Calculated properties

crystal	symmetry	system	functional	remark	density of states within about 0.2 eV of the Fermi energy [states/eV per atom]
LaCu2Si2	I4/mmm	(100) surface, 4.1 Å film	PBE	-	0.399
CoNiGeSi	#31	-	PBE	-	0.340
PtCoO2 delafossite	-	-	PBE+U	doubtful	0.141
(0 1 0)-oriented ordered NiGe0.5Si0.5 surface	#26	16.9 Å film	PBE	-	0.426